- BiY₃O₆ (No. 1): r2SCAN+rVV10 density 6.21 g/cm³, energy above competing phases 33 meV/atom, cohesive energy 6.52 eV/atom
- Hf4NiB (P21/m): r2SCAN meta-GGA density 12.39 g/cm³, energy above competing phases 119 meV/atom, cohesive energy 6.36 eV/atom, states at Fermi level 0.67 per eV per atom
- HfCu₂O₄ (No. 2): r2SCAN meta-GGA density 8.05 g/cm³, energy above competing phases 69 meV/atom, cohesive energy 5.65 eV/atom
- Zn₃O₅C (No. 4): r2SCAN+rVV10 density 5.19 g/cm³, energy above competing phases 54 meV/atom, cohesive energy 4.59 eV/atom
- SnBe₄S₄ (No. 160): r2SCAN+rVV10 density 3.26 g/cm³, energy above competing phases 154 meV/atom, cohesive energy 4.43 eV/atom, states at Fermi level 0.24 per eV per atom
- FeSrSiO₄ (No. 1): r2SCAN+U density 4.29 g/cm³
- Sc(AsF6)F2 (C2/c): r2SCAN+rVV10 density 2.98 g/cm³, energy above competing phases -1 meV/atom, cohesive energy 4.50 eV/atom
- Ga₂ZnO₂ (No. 14): r2SCAN meta-GGA density 6.27 g/cm³, energy above competing phases 78 meV/atom, cohesive energy 3.90 eV/atom, states at Fermi level 0.08 per eV per atom
- Ti₂BiO₅ (No. 55): r2SCAN+U+rVV10 density 6.43 g/cm³, energy above competing phases 100 meV/atom
- La5Ru2Bi (I4/mcm): r2SCAN meta-GGA density 7.58 g/cm³, energy above competing phases 46 meV/atom, cohesive energy 4.86 eV/atom, states at Fermi level 0.79 per eV per atom
- Ge₃O₅ (No. 59): r2SCAN meta-GGA density 4.58 g/cm³, energy above competing phases 170 meV/atom, cohesive energy 4.76 eV/atom
- Sn₂RhCr (No. 118): r2SCAN meta-GGA density 7.75 g/cm³, energy above competing phases 233 meV/atom, cohesive energy 3.93 eV/atom, states at Fermi level 0.35 per eV per atom
- In₃N (No. 36): r2SCAN meta-GGA density 6.83 g/cm³, energy above competing phases 207 meV/atom, cohesive energy 2.84 eV/atom, states at Fermi level 0.25 per eV per atom
- Ga2Ge7 (P-6m2): r2SCAN meta-GGA density 5.31 g/cm³, energy above competing phases 36 meV/atom, cohesive energy 3.61 eV/atom, states at Fermi level 0.12 per eV per atom
- Mn2TiSi (I4/mmm): r2SCAN meta-GGA density 6.43 g/cm³, energy above competing phases 99 meV/atom, cohesive energy 4.35 eV/atom, states at Fermi level 0.55 per eV per atom
- Nb₂OS₂ (No. 139): r2SCAN+rVV10 density 4.90 g/cm³, energy above competing phases 384 meV/atom, cohesive energy 5.90 eV/atom, states at Fermi level 0.61 per eV per atom
- Hf3Mn2RuO (F-43m): r2SCAN meta-GGA density 11.91 g/cm³, energy above competing phases 91 meV/atom, cohesive energy 6.01 eV/atom, states at Fermi level 0.57 per eV per atom
- PdCuAgO₂ (No. 3): r2SCAN meta-GGA density 8.05 g/cm³, energy above competing phases 111 meV/atom, cohesive energy 3.77 eV/atom, states at Fermi level 0.24 per eV per atom
- CrGe3 (Pmma): r2SCAN meta-GGA density 5.48 g/cm³, energy above competing phases 77 meV/atom, cohesive energy 3.71 eV/atom, states at Fermi level 0.24 per eV per atom
- Cd₂Th₇As₅ (No. 65): r2SCAN meta-GGA density 9.44 g/cm³, energy above competing phases 70 meV/atom, cohesive energy 5.27 eV/atom, states at Fermi level 0.87 per eV per atom
- Mn₂W₅B₆ (No. 38): r2SCAN meta-GGA density 13.53 g/cm³, energy above competing phases 66 meV/atom, cohesive energy 6.77 eV/atom, states at Fermi level 0.37 per eV per atom
- NbCu₂O₃ (No. 2): r2SCAN meta-GGA density 5.63 g/cm³, energy above competing phases 47 meV/atom, cohesive energy 5.56 eV/atom, states at Fermi level 0.07 per eV per atom
- HfCr₂GeSe₆ (No. 43): r2SCAN meta-GGA density 6.00 g/cm³, energy above competing phases 64 meV/atom, cohesive energy 4.11 eV/atom
- Al₄Ru₅Fe (No. 123): r2SCAN meta-GGA density 8.42 g/cm³, energy above competing phases 25 meV/atom, cohesive energy 5.62 eV/atom, states at Fermi level 0.77 per eV per atom
- Fe₂BiLaO₆ (No. 31): r2SCAN meta-GGA density 7.56 g/cm³, energy above competing phases 14 meV/atom, cohesive energy 5.38 eV/atom
- Co2Pd3ZnAl3 (I4mm): r2SCAN meta-GGA density 8.04 g/cm³, energy above competing phases 70 meV/atom, cohesive energy 4.37 eV/atom, states at Fermi level 0.50 per eV per atom
- TaIrO₄ (No. 109): r2SCAN meta-GGA density 10.66 g/cm³, energy above competing phases 95 meV/atom, cohesive energy 6.47 eV/atom
- VBeS₃ (No. 20): r2SCAN+rVV10 density 2.76 g/cm³, energy above competing phases 349 meV/atom, cohesive energy 4.39 eV/atom
- VNb₈CrO₇ (No. 123): r2SCAN meta-GGA density 7.42 g/cm³, energy above competing phases 32 meV/atom, cohesive energy 6.48 eV/atom, states at Fermi level 0.34 per eV per atom
- Ge₂ClF₃ (No. 19): r2SCAN meta-GGA density 3.30 g/cm³, cohesive energy 3.80 eV/atom
- SnCu₃O₄ (No. 12): r2SCAN+rVV10 density 6.25 g/cm³, energy above competing phases 63 meV/atom, cohesive energy 4.48 eV/atom
- B₂S₃ (No. 8): r2SCAN meta-GGA density 1.52 g/cm³, energy above competing phases -33 meV/atom, cohesive energy 4.75 eV/atom; vs experiment: B2S3 (monoclinic, P21/c): density = 1.95 g/cm³ (directly measured density); B2S3 (phase not stated): cohesive energy = 4.4 eV per atom (heats of formation)